DFT results

- HgPbSn4TeSSe4 (Cmmm): DFT-PBEsol (remark: doubtful: the cell and its end members may not have kept one structure) energy of mixing from Pb2Sn4TeSSe4 and Hg2Sn4TeSSe4 in the Cmmm structure 0.414 meV/atom